formula & space group & case & theory & remark & result \\
\hline
gaseous RuCl2Br & - & name: bromodichlororuthenium & B2GP-PLYP-D3(BJ)//ωB97X-D3(BJ) & not checked against measurements & vertical ionization energy 9.30 eV; vertical electron affinity 2.93 eV; adiabatic electron affinity 3.62 eV; anion vertical detachment energy 4.15 eV \\
a shorted capacitor of polar (Pca21) ZrO2 (001) between CoAl(110) electrodes & - & 8 cation planes thick, CsCl-type CoAl strained to fit the film, abrupt single-domain model, polarization counted from cubic fluorite & r²SCAN+rVV10 & not checked against measurements; the electrode is strained by up to 6.5%; sensitive to spin & out-of-plane electric field in the film (negative if it opposes the polarization) 4.4 MV/cm \\
the gas-phase abstraction Ir(EtCp)(chd) + H → Ir(cyclo[C(CHCH3)CHCHCHCH])(chd) + H2 & - & chd: 1,3-cyclohexadiene & PBE0-D3(BJ)//ωB97X-D3(BJ) & the same calculation in ωB97M-V missed its lab check on transition metals' reaction enthalpies & reaction enthalpy at 298 K -56.3 kJ/mol \\
freestanding ZrO$_2$ membrane with (101) faces and 8 cation layers, derived from the polar oIII polymorph (Pca2_1) & - & polar axis [001], O → N on the + face and O → F on the − face, 1 each per 37 Å² & r²SCAN+rVV10 & not checked against measurements & surface energy (mean of both faces, relative to the crystal and free HF and NH3 and H2O at 0 K) 2.07 J/m²; energy relative to the bulk monoclinic (P21/c) phase and free HF and NH3 and H2O at 0 K 633.6 meV per cation; energy of the crystal that it was cut from relative to the bulk monoclinic (P21/c) phase 34.8 meV per cation; energy change from the bare film (per pair of charges put on the faces, taking up HF and NH3 and giving off H2O, negative if favorable) -0.338 eV; vacuum level at the polarization's positive face minus that at its negative face -0.92 eV; change in ionisation energy from the bare film (from the bulk band edge, mean of both faces) 0.16 eV \\
surface reaction TaCl₅* + AlCl₂* ⟶ TaCl₄* + AlCl₃* on the Al-terminated Al₃Ta(110) slab & - & - & harmonic transition-state theory on RPBE//rev-vdW-DF2 & the program warned about an electronic state & log10 of the backward rate constant in s⁻¹ (300 °C, per site at unit coverages) -1.0 \\
Ta$_5$Ge$_3$ & No. 140 & relaxed using the r2SCAN functional & r²SCAN + Boltzmann transport with a constant mean free path & this method missed its lab check; the mean Hall coefficient's sign depends on the scattering that is assumed & ordinary weak-field Hall coefficient at 295 K (negative if electron-like) (field along a) 1.84 ×10⁻¹⁰ m³/C; ordinary weak-field Hall coefficient at 295 K (negative if electron-like) (field along c) 23.3 ×10⁻¹⁰ m³/C; ordinary weak-field Hall coefficient at 295 K (negative if electron-like) (averaged over directions) 9.00 ×10⁻¹⁰ m³/C \\
Ru(0001), with a quarter layer of O in hcp hollows (2×2) & - & reaction Hf(NMe2)4 → C8H23HfN4* + H* (by C-H scission, on the surface's metal atoms; Hf(NMe2)4 = tetrakis(dimethylamido)hafnium), 1.01 nm² cell & rev-vdW-DF2//r²SCAN+rVV10 & r2SCAN+rVV10 missed its lab check on barriers; crowded by its periodic images & activation barrier (from the adsorbed state) 0.72 eV; transition-state energy (relative to the separated reactants) -1.92 eV \\
Nb & No. 229 & self-supporting film (orientation (111), thickness 0.67 nm), 7 ML, T = 300 K, I ∥ [1$\bar{2}$1] & r2SCAN & not checked against measurements; magnetic here, unlike the bulk, perhaps spuriously; functionals differ widely on its moments & ballistic conductance per width 4.50 G₀/nm; ballistic conductance per cross-sectional area 0.520 ×10¹⁵ S/m²; ratio to the bulk's ballistic conductance per area 0.280; ratio to the bulk's conductivity (at the same constant relaxation time) 0.145; share of the ballistic conductance in the better-conducting spin channel 50 % \\
CO adsorbed on the hydroxylated (10$\bar{1}$0) surface of wurtzite ZnO carrying 3.0 terminal OH, 3.0 bridging OH and 3.0 H$_2$O per nm² & - & not dissociated, surface concentration 0.75E14 cm-2 & r²SCAN+rVV10 & at best metastable, as a reacted form is lower in r2SCAN+rVV10 & net Bader charge on the adsorbate -0.01 e; vacuum level shift on adsorption -0.02 eV \\
O vacancy near the interface of SiO$_2$ on Si$_3$N$_4$ & - & within a-SiO$_2$, 2.7 Å beyond interface 1, first shell of 2 Si & HSE06 & one site in one model; this method missed its lab check & isotropic Si-29 hyperfine coupling of the atom with the most spin (charge state +1) -1149.4 MHz \\
SiH$_3$⁺ formation by elimination of neutral Si(SiH$_3$)$_2$ from gas-phase Si(SiH$_3$)$_3$⁺ & - & - & ωB97M-V//ωB97X-D3(BJ) & not checked against measurements & dissociation energy at 0 K 3.39 eV \\
zircon-type HfSiO$_4$ & - & vacancy on the Si sublattice (V$_{\mathrm{Si}}$), charge +1, spin 3/2, about Cs symmetry, nucleus: Si with 4 O at 1.63 Å, 3.69 Å from the atom with the most spin & r²SCAN on HSE06 geometries & this charge is never the stable one; a lower, rearranged state exists; the state is in doubt; the ground state is unsure & net spin on the atom (in its Voronoi cell) 0.010 electrons \\
polar Pca2_1 Hf$_{0.5}$Zr$_{0.5}$O$_2$(001) slab between the Ta faces of two TaC(111) electrodes shorted together & - & d = 8 cation planes, ordered cation sublattice, B1-phase TaC strained to be commensurate with the film, one domain, abrupt junctions, P referred to the cubic fluorite parent phase & PBEsol on r²SCAN+rVV10 geometries & the same calculation in HSE06 missed its lab check & electron barrier (interface that the polarization points away from) 0.90 eV; electron barrier (interface that the polarization points toward) 1.43 eV; hole barrier (interface that the polarization points away from) 3.16 eV; hole barrier (interface that the polarization points toward) 2.64 eV \\
helium–lanthanum neutral-atom pair in isolation & - & lowest electronic state found, positive when La carries the partial positive charge & scalar-relativistic r²SCAN & - & dipole moment (0.1 Å apart) 1.50 D; dipole moment (0.125 Å apart) 1.46 D; dipole moment (0.15 Å apart) -0.27 D; dipole moment (0.2 Å apart) -0.12 D; dipole moment (0.25 Å apart) 0.03 D; dipole moment (0.3 Å apart) 0.16 D \\
V_O+H+F near the interface of amorphous HfO$_2$ on amorphous In$_3$GaZn$_2$O$_8$ & - & distance from interface 1 into the amorphous In$_3$GaZn$_2$O$_8$: 0.5 Å & HSE06 & one site in one model; not checked against measurements & binding energy (positive if bound) relative to a free H atom and a free F atom (charge 0 before and after) 7.00 eV; binding energy (positive if bound) relative to a free H atom and a free F atom (Fermi level at the CBM of amorphous In3GaZn2O8) 7.50 eV \\
YAG (Y$_3$Al$_5$O$_{12}$) & No. 230 & Si-on-Y substitution (Si$_{\mathrm{Y}}$) & G0W0 from r²SCAN + r²SCAN relaxation energies & a charge may not be stable; the host's gap may be too narrow; not converged with the cell's size; not checked against measurements & transition level above valence band (0/-1) 5.09 eV \\
hydroxylated ($\bar{1}$11) surface of monoclinic HfO$_2$ with 2.3 terminal and 2.3 bridging OH groups per nm² & - & O atom (in C9H17HfN2O3; bonded to 2 O) of the adsorbed product of the step O-Hf(C5H5)(NMe2)2* + O3 → O-Hf(NMe2)2(C5H5O3)* (earlier: HfCp(NMe2)3 binds at O-H and loses NMe2 as HNMe2), adsorbed at an areal density of 0.76/nm² & r²SCAN+rVV10 & the product may have lower forms & bond length O-O 1.44 Å; height above the adsorbate-free surface's top heavy atom 4.8 Å \\
reaction TiF* → Ti* + F* on Si-terminated C54-TiSi2(111) precovered with 8.8 Si per nm² & - & 1.36 nm² surface supercell & RPBE//rev-vdW-DF2 & the surface itself rearranges; no saddle was found on the path & energy of the proposed path's top above the adsorbed reactant 0.99 eV; energy of the proposed path's top above the separately adsorbed products 0.24 eV; energy of the proposed path's top less that on the clean surface, both relative to the gas -0.10 eV \\
gaseous HOI & - & name: hypoiodous acid & CCSD(T)//ωB97X-D3(BJ) & not checked against measurements & vertical ionization energy 9.73 eV; adiabatic ionization energy 9.69 eV; vertical electron affinity 0.55 eV; adiabatic electron affinity 1.50 eV; anion vertical detachment energy 2.70 eV \\
β-phase Si$_3$N$_4$ (0001) facet with areal densities [Si-H] = 6.0 nm⁻² and [NH] = 6.0 nm⁻² & - & reaction N-H* + SiMe3(NMe2) → N-SiMe3* + HNMe2 (SiMe3(NMe2) = (dimethylamino)trimethylsilane), 1.50 nm² surface unit cell & ωB97M-V//r²SCAN+rVV10 & r2SCAN+rVV10 missed its lab check on barriers & activation barrier (from the adsorbed state) 2.03 eV; transition-state energy (relative to the separated reactants) 1.37 eV \\
lone Ti atom on free-standing trigonal-prismatic (1H) monolayer MoS$_2$ with two O replacing the stacked S pair of one column & - & - & HSE06+rVV10 on r²SCAN+rVV10 geometries & not checked against measurements; a trap on the path costs more to leave; assumes that the spin changes freely & barrier to pass through the sheet from where it lands 1.80 eV \\
initially bare cubic TaN(100), after replacing 1.3 N per nm² by O & - & surface unit cell of 0.77 nm² & r²SCAN+rVV10 & a rebuilt layer, which a real surface needn't reach; r2SCAN+rVV10's magnetism here may be an artefact; the starting surface has a lower form & mean Bader charge (added O bonded to 1 Ta) -0.99 e; mean O-Ta bond length (added O bonded to 1 Ta) 1.722 Å \\
otherwise H-saturated Si(110) surface & - & band of the Si-Cl stretch of Cl bonded to Si (mixed with the motion of the slab's own bonds; one mode per cell) at the reacting site before the step Cl* + H* → HCl(g) (at two bonded surface atoms (Si-Cl and Si-H)), 1.3 nm² supercell & rev-vdW-DF2 & - & mean length of the stretching bonds 2.109 Å \\
amorphous In-Ga-Zn oxide (In:Ga:Zn = 10:1:1) & - & In atom (neighbours O at 2.14, 2.19, 2.19, 2.21 and 2.28 Å; H at 1.82 Å; nearest metal Ga at 3.12 Å; 1.82 Å from the defect) at interstitial H (charge -1; as H on metal; nearest metals In at 1.8 Å, In at 2.1 Å, In at 2.9 Å, In at 2.9 Å and In at 3.2 Å) & HSE06 on r²SCAN geometries & such values missed their lab check, which had only other elements; a learned potential made the glass; usually not the lowest form at this charge & quadrupole coupling C_Q of ¹¹⁵In -253 MHz; field-gradient asymmetry η 0.46 \\